Calculated properties

formula	symmetry	system	functional	remark	formation energy [eV per atom]
TcNa$_2$FCl$_5$	I4mm	-	WC	doubtful: it includes the strain energy of another functional's geometry	-1.44
Rh-Pt-Ag-Al compound RhPtAgAl	F$\bar{4}$3m	-	RPA@PBEsol	doubtful: it includes the strain energy of another functional's geometry	-0.24
Hf-Mo-Nb compound HfMoNb	P4/nmm	-	SCAN+rVV10	-	-0.07
Ca$_2$GeP$_2$	Cmc2$_1$	-	PET-OMat-S (machine-learned potential)	-	-0.81
zirconium vanadium indium carbide Zr$_3$VIn$_2$C$_2$	P3m1	-	PBEsol	-	-0.65
Ti-V-Co compound TiV$_2$Co	Immm	-	MACE-MPA-0 (machine-learned potential)	-	-0.15
Hf-Ti-Cu compound Hf$_2$Ti$_2$Cu$_3$	P3m1	-	r2SCAN	-	-0.05
niobium tin sulfide NbSn$_2$S$_6$	R$\bar{3}$	-	r²SCAN+D3(BJ)	-	-0.75
ordered RbKCdSn$_{0.5}$Si$_{0.5}$	Amm2	-	r2SCAN	-	-0.18
Zr3TiC2Pb2	P3m1	-	SOGGA11	-	-0.90
Co4Ga3Ge	R-3m	-	PBEsol	-	-0.29
TiSnTaSe6	P3m1	-	r²SCAN+D3(BJ)	-	-0.85
Al-Pt-Mn compound Al$_5$Pt$_4$Mn	P4/mmm	-	BEEF-vdW	doubtful: it includes the strain energy of another functional's geometry	-0.76
C$_3$H$_7$NO$_2$Te	P2$_1$2$_1$2$_1$	-	LDA	doubtful: it includes the strain energy of another functional's geometry	-0.51
LiNbCl6	R-3	-	LDA	doubtful: it includes the strain energy of another functional's geometry	-1.60
BeZn$_7$Se$_7$Te	P3m1	-	OFR2	doubtful: it includes the strain energy of another functional's geometry	-0.70
Ag-Tl compound Ag$_8$Tl	I4/mmm	-	BEEF-vdW	-	0.05
Sc$_6$C$_2$N	C2/m	-	vdW-DF3-opt2	doubtful: it includes the strain energy of another functional's geometry	-0.85
cesium gold hydride Cs$_4$AuH$_3$	Fmmm	Fmmm order	PET-OMat-S (machine-learned potential)	-	-0.19
Sn2SSe	-	sheet	LDA	-	-0.31
Ba-Pt-Ni compound Ba$_2$PtNi$_3$	R$\bar{3}$m	-	HSE06	-	-0.15
low-pressure magnesium boron nitride	-	-	WC	doubtful: it includes the strain energy of another functional's geometry	-0.91
niobium vanadium oxide NbVO$_5$	P4/nmm	-	PBEsol	-	-2.52
uranium cobalt phosphide UCoP$_2$	P4/nmm	-	rMS-RPBEl	doubtful: it includes the strain energy of another functional's geometry	-0.69
Fe-Co-Pt compound Fe$_3$Co$_2$Pt	P$\bar{3}$m1	-	AM05	doubtful: it includes the strain energy of another functional's geometry	0.01
La-Au-Zn-In compound LaAu$_2$ZnIn	P4/nmm	-	r2SCAN	-	-0.63
Fe-Pt-Ni compound FePt$_2$Ni	Pmmm	-	HSE06	doubtful	-0.47
Ga$_3$InNSb$_3$	P3m1	-	PBEsol	-	0.18
V-Sn-Pb compound V$_6$SnPb	Pm$\bar{3}$	-	LDA	-	0.05
Ti-Ta-Fe compound Ti$_2$TaFe	P4/mmm	-	HSE06	doubtful: it includes the strain energy of another functional's geometry	0.06
BaAg2Ga	R-3m	-	PET-OMAD-S (machine-learned potential)	-	-0.23
Co-Cu compound Co$_9$Cu$_5$	Amm2	-	PBEsol	-	0.12